First-principles data

The etch step (*O)2SiF2 + HF(g) + H2O(g) → (*O)SiF3 + *OH + H2O(g) (HF breaking the Si-O back bond, with H2O as the proton's relay; once the site has reacted with 1 HF) on non-crystalline SiO2 bearing 4.1 fluorine atoms per nm² (cleavage of the 1.60 Å bond of the Si initially coordinated by F at 1.56 and 1.57 Å and O at 1.60 and 1.60 Å, cell area 1.45 nm²) was studied in r2SCAN+rVV10 (remark: one patch of a glass that a learned potential made; one site of one small amorphous model; the surface is metastable, as it has a lower form), where its zero-point correction ΔE_ZPE to the adsorption energy of the co-adsorbed reactant pair equals 0.18 eV and its zero-point energy correction to the reaction energy from separated reactants to separated products equals 0.10 eV.